With r2SCAN ΔSCF on r2SCAN+rVV10 geometries, we obtain for a surface Y atom (bonded to 3 O and 3 F; 1.3 Å below the surface's top heavy atom) of bixbyite-phase Y<sub>2</sub>O<sub>3</sub> (111) surface after fluorination (3.1 × 10¹⁴ bridging F atoms/cm²) (remark: its lab check passed, but had no case like this; its calibration, in a metal, may not carry over; less sure for a transition metal in a compound) an Y 3d5/2 XPS binding energy on the vacuum scale with single-line experimental calibration of 162.01 eV.